Simulation summary

DFT-HSE06 run on AlB2-type zirconium boride, Au_Zr, site fraction 1/8 finished: electronic density of states near the Fermi level (within about 0.4 eV) = 0.131 states/eV per atom
r2SCAN+rVV10 run on CaMg8Y3 (space group P3m1), neutral Y vacancy (next to 3 Ca, 12 Mg and 1 Y), 36-atom cell finished: electronic density of states near the Fermi level (within about 0.4 eV) = 0.845 states/eV per atom